{"formula": "BeSnPSb", "sg": "Cc", "xc": "PBEsol", "remark": "without LO-TO splitting", "top optical phonon [cm⁻¹]": 590}